Task: estimate the HSE06 result for the (101) surface of Co2Cu2Al (space group I4/mmm) (8.2 Å film) (remark: doubtful: the cells may be in different spin or electronic states, so their differences needn't come from the stated change).
Answer: density of states within about 0.2 eV of the Fermi energy 0.260 states/eV per atom, degree of spin polarisation around E$_F$ -4.27 % and max. atomic spin moment m$_s$ 1.932 μB

Task: estimate the rVV10 result for As2 O1 S1 (space group P-1).
Answer: bulk modulus K 23 GPa

Task: estimate the PBEsol+SOC result for the (110) surface of Fe3Ge (space group Fm-3m) (8.0 Å film).
Answer: magnetic moment per atom 1.68 μ_B/atom

Q: What does rVV10 give for a Fe atom occupying an Ag lattice site (FeAg) in Ag1 C1 N1 O1 (space group Cmcm) (1 in every 8 substituted)?
A: The total spin magnetic moment of the cell is 3 μB and the max. atomic spin moment m$_s$ is 2.703 μB.

Q: What does r2SCAN give for a (010)-oriented surface of Ag1 Ga1 S1 Te1 (space group Cc) (t$_{film}$ = 4.2 Å)?
A: The surface energy γ is 0.26 J/m2.

Task: estimate the r2SCAN result for the (100) surface of Be3ZnO4 (space group I-42m) (10.0 Å film).
Answer: computed lowest direct band-gap energy E$_{dir}$ 0.928 eV

Task: estimate the WC result for a C atom occupying a B lattice site (CB) in B1 Mn1 (space group Cmcm) (C doping level: 25%).
Answer: density of states within about 0.4 eV of the Fermi energy 0.596 states/eV per atom, degree of spin polarisation around E$_F$ 8.30 %, total spin magnetic moment of the cell 6.601 μB and max. atomic spin moment m$_s$ 1.640 μB

Task: estimate the PBEsol result for a Mn atom occupying a Si lattice site (MnSi) in Ni1 Si1 (space group Pmmn) (1 in every 16 substituted).
Answer: substitution energy E$_{sub}$ 1.14 eV

Q: What does rev-vdW-DF2 give for a (11-20)-oriented surface of Ag1 As2 Au1 Ca2 (space group P-6m2) (t$_{film}$ = 8.8 Å)?
A: The computed lowest direct band-gap energy E$_{dir}$ is 0.448 eV.

Task: estimate the SevenNet-0 (machine-learned potential) result for Cu1 Hf1 Pd2 (space group I4/mmm).
Answer: isotropic shear modulus μ (Hill approximation) 29.00 GPa, E$_{Hill}$ 82.12 GPa, C$_{11}$ 181.0 GPa, C$_{12}$ 170.8 GPa, C$_{13}$ 129.2 GPa and C$_{33}$ 242.1 GPa

Task: estimate the r²SCAN+rVV10 result for a neutral Zr-on-Co antisite defect (ZrCo) (site 1 of 5) in Co3 Si2 Zr1 (space group C2/m) (36 atoms per supercell).
Answer: density of states within about 0.4 eV of the Fermi energy 0.601 states/eV per atom

Q: What does LDA give for a (10-10)-oriented surface of Ag1 F1 (space group P6$_3$/mmc) (t$_{film}$ = 13.2 Å)?
A: The work function φ is 5.66 eV.